Computed values

Compound & Symmetry & Method & Result & experiment \\
\hline
β-Si3N4 & P6_3/m & HSE06@PBE & calculated widest band gap in the vicinity of the Fermi level 5.882 eV; calculated occupied-unoccupied gap 5.882 eV & Si3N4 (amorphous): band gap = 5.0 eV (298 K) \\
Cu3Au-type Au3Li & - & GGA-PBE & calculated band gap 0.00 eV & - \\